{"compound": "amorphous InGaZnO4 cooled from the melt at 3 K/ps", "system": "Zn atom (bonded to 4 O at 1.97 to 2.05 Å), sample 3, generated by quenching, no defect introduced", "method": "r2SCAN with semicore states", "remark": "such values missed their lab check; a learned potential made the glass", "zinc-67 quadrupolar coupling C_Q [MHz]": -18.7}